rock-salt hafnium nitride, isolated Tc impurity; DFT-r2SCAN; heat of solution of technetium on the hafnium sublattice: 2.39 eV; solution energy of Tc on the Hf site at saturation: 2.59 eV; volume change per Tc atom substituting for Hf: -2.6 Å^3